Computed values

[r²SCAN] Tl2Pt3SnS6 (space group P-3m1, trigonal): energy above hull = 0.0 meV/atom, cohesive energy = 4.11 eV/atom, density = 7.67 g/cm³, formation energy with spin-orbit coupling = -0.562 eV/atom